At the PET-OMat-S+D3(BJ) (machine-learned potential) level, rhombohedral Cd2 Mg1 Te7 Zn4 in No. 160 shows a ΔHf of -0.42 eV atom⁻¹.
According to r²SCAN, Sr3MnFeO7 in Cmmm has a ΔHf of -2.56 eV atom⁻¹.
At the GGA-PBEsol level, V4WIn3 in P4/mmm shows a ΔHf of 0.17 eV atom⁻¹.
At the r²SCAN level, cubic Al1 Au1 Li1 Sc1 in No. 216 shows a ΔHf of -0.71 eV atom⁻¹.
According to LDA, hexagonal Ba1 Br1 H1 O1 in No. 186 (remark: doubtful: it includes the strain energy of another functional's geometry) has a ΔHf of -2.24 eV atom⁻¹.
When Pu1 Rh3 (Pm-3m) is measured, the formation enthalpy is -198 kJ/mol (298 K, Knudsen effusion mass spectrometry). According to GGA-PBEsol, cubic Pu1 Rh3 in No. 221 (remark: doubtful) has a ΔHf of -0.23 eV atom⁻¹.
At the LDA level, Ti2Al2C3 in C2/m (remark: doubtful: it includes the strain energy of another functional's geometry) shows a ΔHf of -0.35 eV atom⁻¹.
At the r²SCAN+D3(BJ) level, orthorhombic Se1 Te1 V3 in No. 63 shows a ΔHf of -0.42 eV atom⁻¹.
At the HSE06+D3(BJ) level, hexagonal Mo2 Nb1 S8 Ti1 in No. 187 shows a ΔHf of -1.17 eV atom⁻¹.
According to GGA-PBEsol, orthorhombic Fe1 Ge1 Pb1 in No. 57 has a ΔHf of 0.13 eV atom⁻¹.
At the HSE level, monoclinic Ba4 Mo2 O7 S1 in No. 12 shows a ΔHf of -2.18 eV atom⁻¹.
At the r²SCAN level, tetragonal Ag1 In4 in No. 88 (remark: doubtful: it includes the strain energy of another functional's geometry) shows a ΔHf of -0.01 eV atom⁻¹.